Simulation summary

Ru in P63/mmc, no. 194, nitrogen hopping between interstitial positions by r²SCAN+rVV10 on rescaled r²SCAN geometries (remark: the same calculation in r2SCAN missed its lab check on diffusivities) → activation energy for migration along [001] neglecting zero-point energy 1.04 eV, activation energy for migration parallel to [001] including r2SCAN zero-point energy 1.04 eV
CuAl2 in I4/mcm, no. 140, phosphorus hopping between interstitial positions by RPBE on rescaled r²SCAN geometries (remark: not checked against measurements) → activation energy for migration along [001] neglecting zero-point energy 0.38 eV, activation energy for migration parallel to [001] including r2SCAN zero-point energy 0.36 eV